First-principles data

Q: What does PBE give for Ge3 Si3 Sn2 (P3m1)?
A: The enthalpy of formation is 0.10 eV atom⁻¹.